Calculated properties

r2SCAN on r2SCAN+rVV10 geometries predicts that the reaction Ga-O + H2 → Ga-H + H-O of one molecule with one Ga-O bond in amorphous Ga<sub>2</sub>O<sub>3</sub> network (for one representative 1.87 Å Ga–O bond, attacked Ga coordinated by 4 O, leaving O by 3 Ga, at 111° and 121° to the breaking bond) (remark: not checked against measurements; a learned potential made the glass; other bonds change too; the search is unsure in glasses with a metal) has an initial-state energy (molecule next to the bond) referenced to the free gas and the bare glass of 1.12 eV. PBE0-D3(BJ) on r2SCAN+rVV10 geometries gives the reaction Si-O + HCl → Si-Cl + H-O of one molecule with one Si-O bond in amorphous SiOCN (hydrogen content 11 at.%, cell composition Si<sub>40</sub>O<sub>40</sub>N<sub>18</sub>C<sub>10</sub>H<sub>14</sub>) (at one 1.63 Å bond selected for low transition-state and product energies, attacked Si coordinated by 4 O, leaving O by 2 Si, Si–O–Si angle 144°) (remark: not checked against measurements; the glass is a bond-switching model) an initial-state energy (molecule next to the bond) referenced to the free gas and the bare glass of -0.55 eV. PBE0-D3(BJ) on r2SCAN+rVV10 geometries gives the reaction Se-Se + H2 → Se-H + H-Se of one molecule with one Se-Se bond in amorphous GeSe<sub>2</sub> network (at one 2.41 Å bond picked for a low transition state, with the attacked Se bonded to 1 Ge and 1 Se, and the leaving Se to 1 Se and 1 Ge at an angle of 96° to the bond) (remark: not checked against measurements; a learned potential made the glass) an initial-state energy (molecule next to the bond) referenced to the free gas and the bare glass of 0.07 eV. r2SCAN on r2SCAN+rVV10 geometries predicts that the reaction Si-Si + HCl → Si-Cl + H-Si of one molecule with one Si-Si bond in x = 1.5 composition of a-SiOₓ modeled by Si<sub>44</sub>O<sub>66</sub> (a single Si–Si bond, 2.42 Å, chosen for a low product, whose attacked Si has 2 O and 2 Si nearest neighbours and whose leaving Si has 2 O and 2 Si at angles of 102°, 111° and 117° to it) (remark: not checked against measurements; the glass is a bond-switching model) has an initial-state energy (molecule next to the bond) referenced to the free gas and the bare glass of 0.06 eV. r2SCAN on r2SCAN+rVV10 geometries predicts that the reaction Te-O + H2O → Te-OH + H-O of one molecule with one Te-O bond in amorphous TeO<sub>2</sub> network (for one 2.13 Å Te–O bond chosen for its low-energy transition state, attacked Te coordinated by 4 O, leaving O by 2 Te, Te–O–Te angle 112°) (remark: not checked against measurements; a learned potential made the glass; other bonds change too) has an initial-state energy (molecule next to the bond) referenced to the free gas and the bare glass of -0.37 eV. PBE0-D3(BJ) on r2SCAN+rVV10 geometries predicts that the reaction La-O + H2 → La-H + H-O of one molecule with one La-O bond in amorphous LaAlO3 (at one 2.4 Å bond picked for a low transition state, with the attacked La bonded to 7 O, and the leaving O to 1 Al and 2 La at angles of 102° and 125° to the bond) (remark: not checked against measurements; a learned potential made the glass; the search is unsure in glasses with a metal) has an initial-state energy (molecule next to the bond) referenced to the free gas and the bare glass of 0.20 eV. rev-vdW-DF2 on r2SCAN+rVV10 geometries predicts that the reaction Si-O + HBr → Si-Br + H-O of one molecule with one Si-O bond in bond-switching model of amorphous SiO<sub>2</sub> at normal density (for one representative 1.6 Å Si–O bond, attacked Si coordinated by 4 O, leaving O by 2 Si, Si–O–Si angle 155°) (remark: not checked against measurements; the glass is a bond-switching model) has an initial-state energy (molecule next to the bond) referenced to the free gas and the bare glass of 0.55 eV. rev-vdW-DF2 on r2SCAN+rVV10 geometries gives the reaction Se-Se + H2O → Se-OH + H-Se of one molecule with one Se-Se bond in amorphous As<sub>2</sub>Se<sub>3</sub> network (at one 2.46 Å bond picked for a low transition state, with the attacked Se bonded to 1 As and 1 Se, and the leaving Se to 1 As and 1 Se at an angle of 80° to the bond) (remark: not checked against measurements; a learned potential made the glass) an initial-state energy (molecule next to the bond) referenced to the free gas and the bare glass of -0.25 eV. r2SCAN+rVV10 predicts that the reaction Nb-O + CH3OH → Nb-OCH3 + H-O of one molecule with one Nb-O bond in amorphous Nb<sub>2</sub>O<sub>5</sub> network (for one 2.05 Å Nb–O bond chosen for its low-energy transition state, attacked Nb coordinated by 6 O, leaving O by 2 Nb, Nb–O–Nb angle 135°) (remark: not checked against measurements; a learned potential made the glass; the search is unsure in glasses with a metal) has an initial-state energy (molecule next to the bond) referenced to the free gas and the bare glass of -0.96 eV. r2SCAN+rVV10 gives the reaction P-O + H2S → P-SH + H-O of one molecule with one P-O bond in phosphosilicate glass with one P to eight Si (modelled as Si32P4O74) (at one 1.55 Å bond picked as typical, with the attacked P bonded to 4 O, and the leaving O to 1 P and 1 Si at an angle of 152° to the bond) (remark: not checked against measurements; the glass is a bond-switching model) an initial-state energy (molecule next to the bond) referenced to the free gas and the bare glass of -0.02 eV. r2SCAN on r2SCAN+rVV10 geometries predicts that the reaction Al-O + HBr → Al-Br + H-O of one molecule with one Al-O bond in amorphous Al<sub>2</sub>SiO<sub>5</sub> network (single 2.09 Å bond chosen for low E<sub>TS</sub>, 5 O around the attacked Al, 1 Si and 2 Al around the leaving O, whose other bonds make 92° and 132° with this one) (remark: not checked against measurements; a learned potential made the glass; the search is unsure in glasses with a metal) has an initial-state energy (molecule next to the bond) referenced to the free gas and the bare glass of -0.24 eV. rev-vdW-DF2 on r2SCAN+rVV10 geometries gives the reaction Si-O + HF → Si-F + H-O of one molecule with one Si-O bond in amorphous La<sub>2</sub>Si<sub>2</sub>O<sub>7</sub> network (one scissile bond of 1.64 Å chosen for a low-energy product, 4 O around the attacked Si, 1 Si and 2 La around the leaving O at 96° and 108° to the scissile bond) (remark: not checked against measurements; a learned potential made the glass; other bonds change too; the search is unsure in glasses with a metal) an initial-state energy (molecule next to the bond) referenced to the free gas and the bare glass of -0.68 eV. r2SCAN on r2SCAN+rVV10 geometries predicts that the reaction Si-CH3 + H2S → Si-SH + CH4 of one molecule with one Si-CH3 bond in organosilicate glass (SiCOH) with one methyl group to three Si (modelled as Si30C10O55H30) (at one 1.84 Å bond picked as typical, with the attacked Si bonded to 3 O and 1 C, and the leaving C to 3 H and 1 Si at angles of 110°, 111° and 111° to the bond) (remark: not checked against measurements; the glass is a bond-switching model) has an initial-state energy (molecule next to the bond) referenced to the free gas and the bare glass of -0.11 eV.